{"formula": "PdNaKS2", "sg": "Cmc2_1", "xc": "PBEsol", "electron effective mass m* [mₑ]": 0.70}
{"formula": "PbSnSSe", "sg": "P21/m", "xc": "TM", "remark": "doubtful", "electron effective mass m* [mₑ]": 0.15}
{"formula": "ZnCd3Si4As8", "sg": "C2", "xc": "PBEsol", "electron effective mass m* [mₑ]": 0.06}
{"formula": "PbSr3NaB3N6", "sg": "R-3m", "xc": "r²SCAN", "electron effective mass m* [mₑ]": 0.62}
{"formula": "Sb2Si3S9", "sg": "P6_3/m", "xc": "r²SCAN", "electron effective mass m* [mₑ]": 0.59}
{"formula": "CaSrGe", "sg": "F-43m", "xc": "PBEsol", "electron effective mass m* [mₑ]": 0.45}
{"formula": "SrCu2Se2", "sg": "P-3m1", "xc": "r²SCAN", "electron effective mass m* [mₑ]": 0.13}
{"formula": "SnPb4Te5", "sg": "I4/mmm", "xc": "r²SCAN", "electron effective mass m* [mₑ]": 0.15}